{"compound": "(10-11)-oriented CY2 electride surface", "system": "12.2 Å film", "method": "DFT-PBEsol", "DOS near E_F (about ±0.2 eV) [states/eV per atom]": 0.987}
{"compound": "(100)-oriented SiTa2 surface", "space_group": "No. 140", "system": "9.2 Å film", "method": "DFT-PBEsol", "DOS near E_F (about ±0.2 eV) [states/eV per atom]": 0.875}
{"compound": "MoN2V", "space_group": "No. 187", "method": "EV93", "DOS near E_F (about ±0.2 eV) [states/eV per atom]": 0.483, "mean Fermi velocity ⟨v_F⟩ [10⁵ m/s]": 4.227}
{"compound": "(100)-oriented Al2GaV5 surface", "space_group": "No. 139", "system": "5.5 Å film", "method": "HISS", "DOS near E_F (about ±0.2 eV) [states/eV per atom]": 0.482}
{"compound": "V4C2PS", "space_group": "P-6m2", "system": "(11-20) surface, 6.1 Å film", "method": "DFT-PBEsol", "DOS near E_F (about ±0.2 eV) [states/eV per atom]": 0.935}
{"compound": "(11-20)-oriented AgAuSr surface", "space_group": "No. 187", "system": "9.4 Å film", "method": "DFT (LDA)", "DOS near E_F (about ±0.2 eV) [states/eV per atom]": 0.354}
{"compound": "(100)-oriented BFeSr surface", "space_group": "No. 129", "system": "7.4 Å film", "method": "HSEsol", "DOS near E_F (about ±0.2 eV) [states/eV per atom]": 0.359, "spin polarization ratio near the Fermi energy [%]": 24.47, "maximum local spin moment [Bohr magnetons]": 2.337}
{"compound": "(001)-oriented NbTa5W6 surface", "space_group": "No. 71", "system": "13.6 Å film", "method": "DFT-HSE06", "DOS near E_F (about ±0.2 eV) [states/eV per atom]": 0.667}